Computed values

| crystal | system | method | length of the Cd–Br bond [Å] | d_min(Cd–OH2) [Å] | Cd–H2O bond length (max) [Å] |
|---|---|---|---|---|---|
| aqueous [CdBr(H2O)5]⁺ | distorted octahedral, singlet | B3LYP-D4/C-PCM with no outer waters | 2.617 | 2.374 | 2.391 |